Calculated properties

We ran harmonic transition-state theory on RPBE//rev-vdW-DF2 on the reaction Ru(dmbd)(CO)3* → Ru(CH3C(CH)C(CH2)CH3)(CO)3* + H* on Ru(0001) precovered with 10.1 H per nm² (1.59 nm² cell, dmbd: 2,3-dimethylbutadiene) (remark: a ligand is bound by another atom than usual; the search may have missed a lower arrangement of the layer; may be too fast, as any rise to the separated fragments isn't counted) and found that its log10 of the forward rate coefficient in s⁻¹ at 200 °C is 7.8, its log10 of the forward rate coefficient in s⁻¹ at 300 °C is 8.8 and its log10 of the forward rate coefficient in s⁻¹ at 400 °C is 9.5.
When the reaction CHCHCHC* + O* → CCHCHC* + OH* on Rh(100) is calculated with harmonic transition-state theory on optB88-vdW//rev-vdW-DF2 (remark: the same calculation in rev-vdW-DF2 missed its lab check on barriers), the log10 of the forward rate constant in site⁻¹ s⁻¹ at 200 °C and unit coverages is 4.5, the log10 of the forward rate constant in site⁻¹ s⁻¹ at 300 °C and unit coverages is 6.0, the log10 of the forward rate constant in site⁻¹ s⁻¹ at 400 °C and unit coverages is 7.0 and the log10 of the reverse rate constant in s⁻¹ at 300 °C, per site at unit coverages is 2.7.
When the surface reaction IrF6(ads) + B(ads) → IrF5(ads) + BF(ads) on Ir(111) bearing 21.3 preadsorbed B per nm² (slab area 1.03 × 10⁻¹⁴ cm² per cell) is calculated with harmonic transition-state theory on r²SCAN+rVV10//rev-vdW-DF2 (remark: the same calculation in rev-vdW-DF2 missed its lab check on clean surfaces' barriers; the surface itself rearranges; an adsorbed state may be short-lived; the search may have missed a lower arrangement of the layer; the barrier may be too low, as DFT didn't follow the whole path; only an estimate, as no saddle converged; may be too fast, as any rise to the separated fragments isn't counted), the log10 of the forward rate constant in site⁻¹ s⁻¹ at 200 °C and unit coverages is -0.8, the log10 of the forward rate constant in site⁻¹ s⁻¹ at 300 °C and unit coverages is 1.5 and the log10 of the forward rate constant in site⁻¹ s⁻¹ at 400 °C and unit coverages is 3.1.